Computed values

formula; system; method; nearest-neighbour distance d_NN of Sr (neighbour: As), charge 0 [Å]; distance of the Sr atom from the lattice site, charge 0 [Å]; nearest-neighbour distance d_NN of Sr (neighbour: As), charge -1 [Å]; distance of the Sr atom from the lattice site, charge -1 [Å]
CuAu-I Ga0.5Al0.5As; Sr_Al, an ordered alloy; hybrid DFT (HSE06); 2.84; 0.69; 2.88; 0.60